A-lanthanum oxide, Ti atom occupying a La lattice site (Ti_{La}), q = -1 by r2SCAN (remark: such values missed their lab check; the ground state's spin is unsure) → initial-state contribution to the O 1s XPS binding-energy shift from the pristine crystal, averaged over 2 atoms 1.9 Å from the defect centre 0.14 eV, initial-state O 1s core-level binding-energy shift relative to the perfect crystal (single atom 2.0 Å from the defect center, lower value of the 2 inequivalent sites at that distance) 0.03 eV, initial-state ΔE_B(O 1s) w.r.t. perfect crystal (one atom at r = 2.0 Å from defect center, higher-valued of 2 site types at this r) 0.35 eV, O 1s binding energy shift relative to defect-free bulk in the initial-state approximation (single atom 3.3 Å from the defect centre) -0.49 eV, initial-state contribution to the O 1s XPS binding-energy shift from the pristine crystal, averaged over 2 atoms 3.7 Å from the defect centre -0.38 eV, O 1s binding energy shift relative to defect-free bulk in the initial-state approximation (single atom 3.8 Å from the defect centre) -0.06 eV
monoclinic HfO2 (P21/c), Ba on Hf's site next to F on O's site, charge -3, on the O site with 3 Hf at 2.04 to 2.14 Å by r2SCAN (remark: such values missed their lab check) → O 1s binding energy shift relative to defect-free bulk in the initial-state approximation (single atom 3.1 Å from the defect centre) -0.52 eV, O 1s binding energy shift relative to defect-free bulk in the initial-state approximation (single atom 3.3 Å from the defect centre) -1.23 eV, initial-state O 1s core-level binding-energy shift relative to the perfect crystal (single atom 3.8 Å from the defect center, lower value of the 2 inequivalent sites at that distance) -1.02 eV, initial-state ΔE_B(O 1s) w.r.t. perfect crystal (one atom at r = 3.8 Å from defect center, higher-valued of 2 site types at this r) -0.41 eV, O 1s binding energy shift relative to defect-free bulk in the initial-state approximation (single atom 4.0 Å from the defect centre) -0.94 eV
cubic yttrium oxide, defect pair of a Ge atom occupying an Y lattice site and an O vacancy (Ge_{Y}–V_{O}), Y site (6 × O, 2.25–2.33 Å), q = -3 by r2SCAN (remark: such values missed their lab check) → initial-state O 1s core-level shift (CLS, binding-energy scale) from the perfect lattice for one atom in the shell 3.9 Å from the defect center, ranked 3rd of the shell's 3 site classes by decreasing value -1.35 eV, oxygen 1s initial-state chemical shift in binding energy, referenced to the perfect lattice, for the atom with the 2nd highest value among 3 distinct kinds lying 3.9 Å from the centre of the defect -0.90 eV, initial-state O 1s core-level binding-energy shift relative to the perfect crystal (single atom 3.9 Å from the defect center, highest value among 3 inequivalent sites at that distance) -0.82 eV
tetragonal strontium titanate, defect pair of a La atom occupying a Sr lattice site and an O vacancy (La_{Sr}–V_{O}), defect charge +3, on the O site having 2 Ti neighbours at 1.96 Å and 4 Sr neighbours at 2.67–2.85 Å by r2SCAN (remark: such values missed their lab check) → initial-state contribution to the O 1s XPS binding-energy shift from the pristine crystal, averaged over 2 atoms 2.1 Å from the defect centre 0.12 eV, initial-state contribution to the O 1s XPS binding-energy shift from the pristine crystal, averaged over 2 atoms 2.2 Å from the defect centre 0.16 eV, initial-state contribution to the O 1s XPS binding-energy shift from the pristine crystal, averaged over 3 atoms 3.5 Å from the defect centre 0.17 eV, initial-state ΔE_B(O 1s) w.r.t. perfect crystal (avg. of 4 atoms at r = 3.6 Å from defect center, lower-valued of 2 site types at this r) 0.03 eV, initial-state ΔE_B(O 1s) w.r.t. perfect crystal (one atom at r = 3.6 Å from defect center, higher-valued of 2 site types at this r) 0.18 eV, O 1s binding energy shift relative to defect-free bulk in the initial-state approximation (single atom 4.0 Å from the defect centre) 0.06 eV
HfZrO4 (HZO) (No. 7), defect pair of a Ta atom occupying a Hf lattice site and an O vacancy (Ta_{Hf}–V_{O}), polar orthorhombic phase, alternating Hf/Zr (001) layers, charge state +3, O site coordinated by 2 Hf (2.13–2.25 Å) and 2 Zr (2.13–2.26 Å) by r2SCAN (remark: such values missed their lab check) → initial-state ΔE_B(O 1s) w.r.t. perfect crystal (one atom at r = 3.1 Å from defect center, higher-valued of 2 site types at this r) 1.03 eV, O 1s binding energy shift relative to defect-free bulk in the initial-state approximation (single atom 3.4 Å from the defect centre) 0.43 eV, O 1s binding energy shift relative to defect-free bulk in the initial-state approximation (single atom 3.5 Å from the defect centre) 0.57 eV, O 1s binding energy shift relative to defect-free bulk in the initial-state approximation (single atom 4.1 Å from the defect centre) 0.64 eV, O 1s binding energy shift relative to defect-free bulk in the initial-state approximation (single atom 4.2 Å from the defect centre) 0.37 eV, O 1s binding energy shift relative to defect-free bulk in the initial-state approximation (single atom 5.0 Å from the defect centre) 0.67 eV
hafnon (hafnium silicate), defect pair of a La atom occupying a Hf lattice site and interstitial H (La_{Hf}–H_{i}), q = 0 by r2SCAN (remark: such values missed their lab check) → O 1s binding energy shift relative to defect-free bulk in the initial-state approximation (single atom 1.3 Å from the defect centre) 1.82 eV, O 1s binding energy shift relative to defect-free bulk in the initial-state approximation (single atom 1.9 Å from the defect centre) -0.44 eV, initial-state O 1s core-level binding-energy shift relative to the perfect crystal (single atom 2.3 Å from the defect center, lower value of the 2 inequivalent sites at that distance) -0.38 eV, initial-state ΔE_B(O 1s) w.r.t. perfect crystal (one atom at r = 2.3 Å from defect center, higher-valued of 2 site types at this r) -0.02 eV, O 1s binding energy shift relative to defect-free bulk in the initial-state approximation (single atom 2.9 Å from the defect centre) 0.35 eV, O 1s binding energy shift relative to defect-free bulk in the initial-state approximation (single atom 3.0 Å from the defect centre) 0.13 eV
rutile GeO2 (P42/mnm), Hg on Ge's site, charge -2 by r2SCAN (remark: such values missed their lab check) → initial-state contribution to the O 1s XPS binding-energy shift from the pristine crystal, averaged over 2 atoms 2.1 Å from the defect centre -1.37 eV, initial-state contribution to the O 1s XPS binding-energy shift from the pristine crystal, averaged over 4 atoms 2.2 Å from the defect centre -1.81 eV, initial-state contribution to the Ge 2p XPS binding-energy shift from the pristine crystal, averaged over 2 atoms 2.9 Å from the defect centre -0.98 eV, initial-state contribution to the O 1s XPS binding-energy shift from the pristine crystal, averaged over 4 atoms 3.3 Å from the defect centre -0.47 eV, initial-state contribution to the Ge 2p XPS binding-energy shift from the pristine crystal, averaged over 2 atoms 3.4 Å from the defect centre -0.67 eV, Ge 2p binding energy shift relative to defect-free bulk in the initial-state approximation (single atom 3.5 Å from the defect centre) -0.67 eV
rhombohedral perovskite lanthanum aluminate, defect pair of a Mg atom occupying an Al lattice site and an O vacancy (Mg_{Al}–V_{O}), q = +1 by r2SCAN (remark: such values missed their lab check) → initial-state ΔE_B(O 1s) w.r.t. perfect crystal (avg. of 2 atoms at r = 2.1 Å from defect center, lower-valued of 2 site types at this r) -0.06 eV, O 1s BE(defective) − BE(pristine), initial state only, 2-atom mean for the higher-valued of 2 kinds of site at 2.1 Å from the defect centre 0.01 eV, O 1s binding energy shift relative to defect-free bulk in the initial-state approximation (single atom 2.9 Å from the defect centre) -0.10 eV, O 1s binding energy shift relative to defect-free bulk in the initial-state approximation (single atom 3.2 Å from the defect centre) 0.41 eV, initial-state O 1s core-level binding-energy shift relative to the perfect crystal (single atom 3.3 Å from the defect center, lower value of the 2 inequivalent sites at that distance) 0.39 eV, initial-state ΔE_B(O 1s) w.r.t. perfect crystal (one atom at r = 3.3 Å from defect center, higher-valued of 2 site types at this r) 0.47 eV
bixbyite In2O3 (Ia-3), Ga on In's site next to a vacancy of In, charge -1, on the In site with 6 O at 2.13 to 2.23 Å by r2SCAN (remark: such values missed their lab check) → O 1s binding energy shift relative to defect-free bulk in the initial-state approximation (single atom 3.1 Å from the defect centre) 1.00 eV, O 1s binding energy shift relative to defect-free bulk in the initial-state approximation (single atom 3.2 Å from the defect centre) -1.31 eV, O 1s binding energy shift relative to defect-free bulk in the initial-state approximation (single atom 3.5 Å from the defect centre) -0.18 eV, O 1s binding energy shift relative to defect-free bulk in the initial-state approximation (single atom 4.0 Å from the defect centre) -1.03 eV
cubic Sc2O3 (Ia-3), Zr on Sc's site next to a vacancy of O, charge +1, on the Sc site with 6 O at 2.08 to 2.16 Å by r2SCAN (remark: such values missed their lab check) → O 1s binding energy shift relative to defect-free bulk in the initial-state approximation (single atom 3.2 Å from the defect centre) 0.28 eV, O 1s binding energy shift relative to defect-free bulk in the initial-state approximation (single atom 3.3 Å from the defect centre) 0.30 eV, O 1s binding energy shift relative to defect-free bulk in the initial-state approximation (single atom 3.5 Å from the defect centre) 0.23 eV, O 1s binding energy shift relative to defect-free bulk in the initial-state approximation (single atom 4.1 Å from the defect centre) 0.24 eV, O 1s binding energy shift relative to defect-free bulk in the initial-state approximation (single atom 4.2 Å from the defect centre) 0.19 eV
monoclinic zirconia (No. 14), Ir atom occupying a Zr lattice site (Ir_{Zr}), q = -3 by r2SCAN (remark: such values missed their lab check) → O 1s binding energy shift relative to defect-free bulk in the initial-state approximation (single atom 2.8 Å from the defect centre) -0.93 eV, O 1s binding energy shift relative to defect-free bulk in the initial-state approximation (single atom 3.6 Å from the defect centre) -0.53 eV, O 1s binding energy shift relative to defect-free bulk in the initial-state approximation (single atom 3.7 Å from the defect centre) -0.51 eV
alpha-quartz silica, defect pair of a C atom occupying an O lattice site and interstitial K (C_{O}–K_{i}), q = -1 by r2SCAN (remark: such values missed their lab check) → O 1s binding energy shift relative to defect-free bulk in the initial-state approximation (single atom 4.2 Å from the defect centre) -0.03 eV, O 1s binding energy shift relative to defect-free bulk in the initial-state approximation (single atom 4.7 Å from the defect centre) -1.64 eV, O 1s binding energy shift relative to defect-free bulk in the initial-state approximation (single atom 4.8 Å from the defect centre) -1.27 eV, O 1s binding energy shift relative to defect-free bulk in the initial-state approximation (single atom 5.7 Å from the defect centre) -1.93 eV